Computed values

## triclinic Al2ZnSe3Te (P1, No. 1), neutral V_Te center, 35 atoms/cell
HISS results
calculated largest eigenvalue gap in the neighborhood of the Fermi level: 3.113 eV
calculated energy gap between occupied and unoccupied states: 3.113 eV

## tetragonal Au2Pd7Ta3 (I4/mmm, No. 139), Nb_Ta center (next to 12 Pd), substituted fraction x = 1/6
DFT-r2SCAN results
lattice parameter a: 3.940 Å
c-axis length: 24.12 Å
average distance from the dopant site to its 12 nearest neighbors: 2.795 Å
per-atom volume change ΔV/V0: 0.098 %

## rhombohedral La4AsTe3 (R-3m, No. 166)
DFT-r2SCAN results
DOS within ~0.4 eV of EF: 0.552 states/eV per atom

## orthorhombic RhTa5 (Cmmm, No. 65), (010) facet, film thickness 6.8 Å
MS-PBEl results
DOS within ~0.2 eV of EF: 0.995 states/eV per atom

## monoclinic Zn5CdS6 (Cm, No. 8), neutral V_S center (site 5 of 6), 24 atoms/cell
DFT-HSE06 results
calculated largest eigenvalue gap in the neighborhood of the Fermi level: 2.312 eV
calculated energy gap between occupied and unoccupied states: 2.312 eV

## tetragonal NbTaC2 (P4/nmm, No. 129), (100) facet, film thickness 6.3 Å
r2SCAN+SOC results
remark: doubtful: it includes the strain energy of another functional's geometry
E_surf: 3.32 J/m^2

## trigonal Ga2NbZr3C2 (P3m1, No. 156)
DFT-PBEsol results
DOS within ~0.4 eV of EF: 0.376 states/eV per atom

## Nb2VRu6Zn3 (Immm)
DFT-r2SCAN results
DOS within ~0.4 eV of EF: 0.777 states/eV per atom
Voigt–Reuss–Hill shear modulus: 89.41 GPa
Young's modulus E in the Hill approximation: 238.6 GPa
mixing energy relative to NbRu2Zn and VRu2Zn in the Fm-3m structure: 3.600 meV/atom
Poisson's ratio (Hill): 0.334
vL (polycrystal): 5.928 km s⁻¹

## orthorhombic CuScCaSe3 (Cmcm, No. 63), Ni_Cu center, substituted fraction x = 1/6
r2SCAN+rVV10 results
calculated largest eigenvalue gap in the neighborhood of the Fermi level: 0.298 eV
calculated energy gap between occupied and unoccupied states: 0.298 eV

## TaCr3Al2C2 (P3m1), neutral O interstitial, 32-atom cell, from the pure elements
DFT-PBEsol results
defect formation enthalpy ΔHf: -2.35 eV

## tetragonal Cu9AuPt2 (P4/mmm, No. 123), neutral V_Cu center (site 1 of 4), 48 atoms/cell
DFT-HSE06 results
DOS within ~0.4 eV of EF: 0.209 states/eV per atom

## tetragonal Ru6NbTi (P4/mmm, No. 123)
DFT-r2SCAN results
lattice parameter a: 3.853 Å
c-axis length: 7.681 Å

## monoclinic In2CuSe3Cl (Cm, No. 8)
DFT-PBEsol results
remark: doubtful: the gap is so narrow that the bands may be inverted
harmonic mean of the directional hole effective masses: 0.550 m0

## monoclinic MoWSSe3 (P21/m, No. 11), 2D sheet, number of layers: 2
r2SCAN+D3(BJ) results
ionization energy: 5.04 eV

## WAlN2 (P3m1), (11-20) surface, 7.5 Å film
DFT-PBEsol results
DOS within ~0.2 eV of EF: 0.234 states/eV per atom

## rhombohedral Zn2Pt3Ti2 (R-3m, No. 166)
r2SCAN+SOC results
DOS within ~0.2 eV of EF: 0.508 states/eV per atom